First-principles data

Compound & Space group & System & Method & Remark & Result \\
\hline
quartz-type GeO₂ & - & hafnium incorporated on the germanium sublattice complexed with silicon incorporated on the germanium sublattice, charge 0, C1 symmetry, local vibrational mode: the 9th highest of 9, in a phonon gap & r2SCAN meta-GGA & - & share of the mode's kinetic energy (on an O 1.61 Å from the defect's Si) 0.24; share of the mode's kinetic energy (on the defect's Si) 0.17; share of the mode's kinetic energy (on an O 1.64 Å from the defect's Si) 0.12; share of the mode's kinetic energy (on an O 1.62 Å from the defect's Si) 0.11; share of the mode's kinetic energy (on a nearby Ge, the highest in share of 3 such) 0.09; share of the mode's kinetic energy (on an O 1.63 Å from the defect's Si) 0.06 \\
wurtzite GaN & P63mc & In on Ga's site next to Li on Ga's site, charge -2, Cs symmetry, local vibrational mode: the 2nd highest of 9, mostly of atoms other than the defect's Li & r2SCAN meta-GGA & may lie within the host's longitudinal optical band & share of the mode's kinetic energy (on an N 2.03 Å from the defect's Li, the higher in share of 2 such) 0.30; share of the mode's kinetic energy (on an N 2.03 Å from the defect's Li, the lower in share of 2 such) 0.27; share of the mode's kinetic energy (on an N 2.02 Å from the defect's Li) 0.10 \\
bixbyite In₂O₃ & - & hafnium incorporated on the indium sublattice complexed with the oxygen self-interstitial, charge -1, C1 symmetry, local vibrational mode: the 4th highest of 5, mostly of atoms other than the defect's O & r2SCAN meta-GGA & may lie within the host's longitudinal optical band & share of the mode's kinetic energy (on an O 2.55 Å from the defect's O) 0.04; share of the mode's kinetic energy (on an O 2.66 Å from the defect's O) 0.03 \\
alpha-SnO & No. 129 & hydrogen interstitial defect complexed with a hydrogen interstitial defect, charge +2, C1 symmetry, local vibrational mode: the highest of 6, mainly a stretch of O-H & r2SCAN meta-GGA & the structure may be metastable in r2SCAN & share of the mode's kinetic energy (on the defect's H with the shorter distance to its nearest O) 0.94; share of the mode's kinetic energy (on an O 0.98 Å from the defect's H) 0.06; angle of the motion from the c axis (for the defect's H with the shorter distance to its nearest O) 40 degrees \\
cubic diamond (C) & - & substitutional nitrogen atom complexed with a substitutional tin atom, charge -1, Cs symmetry, local vibrational mode: the only one, an asymmetric C-N-C stretch & r2SCAN meta-GGA & - & share of the mode's kinetic energy (on the defect's N) 0.56; share of the mode's kinetic energy (on a C 1.34 Å from the defect's N) 0.24; share of the mode's kinetic energy (on a C 1.35 Å from the defect's N) 0.18; angle of the motion from a ⟨110⟩ direction (for the defect's N) 3 degrees \\
wurtzite AlN & No. 186 & beryllium incorporated on the aluminum sublattice complexed with beryllium incorporated on the aluminum sublattice, charge -1, Cs symmetry, local vibrational mode: the only one, in a phonon gap & r2SCAN meta-GGA & - & share of the mode's kinetic energy (on the defect's Be with the longer distance to its nearest N) 0.19; share of the mode's kinetic energy (on an N 1.82 Å from the defect's Be, the higher in share of 2 such) 0.07; share of the mode's kinetic energy (on a nearby Al, the higher in share of 2 such) 0.07; share of the mode's kinetic energy (on a nearby Al, the lower in share of 2 such) 0.06; share of the mode's kinetic energy (on an N 1.82 Å from the defect's Be, the lower in share of 2 such) 0.03 \\
4H-SiC & P63mc & S on C's site next to interstitial C, 4H polytype, charge +1, C1 symmetry, local vibrational mode: the highest of 2 found about its light atoms, mainly a stretch of C-C & r2SCAN meta-GGA & - & share of the mode's kinetic energy (on the defect's C) 0.62; share of the mode's kinetic energy (on a C 1.42 Å from the defect's C) 0.33; share of the mode's kinetic energy (on a Si 1.72 Å from the defect's C) 0.03; angle of the motion from the c axis (for the defect's C) 60 degrees \\
hexagonal La₂O₃ & No. 164 & aluminum incorporated on the lanthanum sublattice, charge +1, C1 but nearly Cs symmetry, local vibrational mode: the highest of 4 & r2SCAN meta-GGA & - & share of the mode's kinetic energy (on the defect's Al) 0.40; share of the mode's kinetic energy (on an O 1.80 Å from the defect's Al, the highest in share of 3 such) 0.25; share of the mode's kinetic energy (on an O 1.80 Å from the defect's Al, the 2nd highest in share of 3 such) 0.17; share of the mode's kinetic energy (on an O 1.80 Å from the defect's Al, the 3rd highest in share of 3 such) 0.12; angle of the motion from the c axis (for the defect's Al) 86 degrees \\